Calculations on WNb2CN2 [Amm2] with LAK yield a N(E) within ~0.2 eV of E_F of 0.076 states/eV per atom.

With MACE-MPA-0 (machine-learned potential), we obtain for tetragonal TiNb2CN2 [I4/mmm] a Hill shear modulus of 95.82 GPa, a Young's modulus E in the Hill approximation of 258.5 GPa, a C11 of 476.3 GPa, a C12 of 297.4 GPa, a C13 of 147.1 GPa and a C33 of 456.2 GPa.

Calculations on GaAl2As2Sb [Imm2] (+3.6% biaxial strain in the (010) plane, other dimensions held) with ωB97X yield a computed direct band gap of 5.254 eV.

Calculations on trigonal SnHgS2 [P-3m1] with rSCAN (remark: doubtful: it includes the strain energy of another functional's geometry) yield a formation energy of -0.34 eV atom⁻¹.

With r2SCAN, we obtain for monoclinic Cu2CdSiSe3Te [Cm] (remark: without LO-TO splitting) a top zone-centre optical mode of 393 1/cm.

Calculations on trigonal CoBi2O6 [P-31m] (+0.8% uniaxial strain along [0001]) with HSE06 (remark: doubtful) yield a computed band gap of 1.06 eV.

Measurements on LiCdP (half-Heusler, F-43m) find a band gap of 1.3 eV. With SCAN, we obtain for rhombohedral LiCdP [R-3m] a computed direct band gap of 1.312 eV.

Calculations on rhombohedral Nb2V3Al [R-3m] with r2SCAN+SOC yield a computed band gap of 0.00 eV.

Calculations on rhombohedral Y2In2AlN5 [R-3m] (+3% shear strain between [0001] and [11-20]) with PET-MAD-S 1.6 (machine-learned potential) yield a strain energy per atom of 3.213 meV atom⁻¹ and a shear stress of 2.762 GPa.

With PBEsol, we obtain for rhombohedral BaCu2Sn [R-3m] a formation energy of -0.26 eV atom⁻¹.

Calculations on monoclinic ordered Sn0.5Si0.125Ge0.375 [Cm] (+0.5% uniaxial strain along [001]) with r2SCAN+rVV10 yield a strain energy per atom of 0.222 meV atom⁻¹ and a stress along the uniaxial loading direction (positive for tension) of 0.509 GPa.

With LDA, we obtain for trigonal HfW4VN6 [P3m1] (on the lattice of HfTi4VN6) a computed band gap of 0.00 eV.

With PBE0, we obtain for monoclinic Be2Hg4TeSe5 [Cm] (-3% biaxial strain in the (001) plane) a computed direct band gap of 1.683 eV.

With SevenNet-l3i5 (machine-learned potential), we obtain for trigonal Co2AlGe2 [P-3m1] an average volume per atom of 13.8 Å^3/atom.

Calculations on rhombohedral HfSn2S6 [R-3] (at 0.5 GPa) with PET-OMAD-S+D3(BJ) (machine-learned potential) yield an average volume per atom of 20.8 Å^3/atom.

With HSE06, we obtain for monoclinic Cu2CdSnSTe3 [Cm] (at 2 GPa) a computed direct band gap of 0.866 eV.

With PBEsol, we obtain for Y2TeS [R-3m] a C13 of 60.27 GPa, a C33 of 130.9 GPa, a C44 of 63.18 GPa, a polarization-averaged intraband plasma energy of 2.445 eV, an ω_p (basal plane) of 2.837 eV and a ρ × λ (directional average) of 39.26 10⁻¹⁶ Ω m².

With rSCAN, we obtain for tetragonal MoRu3Si2 [P4/mmm] an average volume per atom of 13.1 Å^3/atom.

With r2SCAN, we obtain for rhombohedral Cs3Ga3Sb2AsH3 [R3] (remark: doubtful) an orientationally averaged effective hole mass (harmonic average) of 0.150 m₀.

Calculations on tetragonal Mg4CuGa [I422] (-1.5% biaxial strain in the (100) plane) with HSE06 yield a computed band gap of 0.00 eV.

With PBEsol+D3(BJ), we obtain for triclinic AgSnF6 [P-1] (+3% biaxial strain in the (001) plane, other dimensions held) a N(E) within ~0.2 eV of E_F of 0.620 states/eV per atom.

Calculations on SeF6 [Im-3m] (at 8 GPa) with DD-PBE0 yield a computed direct band gap of 11.10 eV.

With r2SCANh, we obtain for ScNaSSe [R3m] a computed direct band gap of 3.215 eV.

With PBE0, we obtain for orthorhombic LaScInN3 [Imm2] a computed band gap of 1.73 eV.

Calculations on cubic ScZn5 [F-43m] with WC yield a N(E) within ~0.2 eV of E_F of 0.431 states/eV per atom.

Calculations on tetragonal Rb2AgCl7 [I4/mmm] with TM yield an orientationally averaged effective hole mass (harmonic average) of 0.563 m₀.

With HSE06, we obtain for monoclinic Al3BNP3 [Cm] (at 4 GPa) (remark: without LO-TO splitting) a top zone-centre optical mode of 750 1/cm.

With r2SCAN, we obtain for orthorhombic Sc5InN6 [Pmmm] (remark: doubtful) a conduction-band effective mass of 0.31 m₀.

Calculations on rhombohedral BaNiCu2 [R-3m] with PBEsol yield a C13 of 19.93 GPa, a C33 of 106.6 GPa, a C44 of 8.56 GPa, a polarization-averaged intraband plasma energy of 4.474 eV, an ω_p (basal plane) of 5.051 eV and a c-axis Drude plasma frequency of 3.003 eV.

With HSE06, we obtain for monoclinic Nb5Ga [P2/m] (+0.75% uniaxial strain along [100]) an average volume per atom of 17.4 Å^3/atom.

Calculations on cubic PbZn3Se4 [P-43m] with HSE06 yield a computed band gap of 0.90 eV.

Calculations on trigonal NaInS2 [P-3m1] with PBEsol yield a conduction-band effective mass of 0.19 m₀.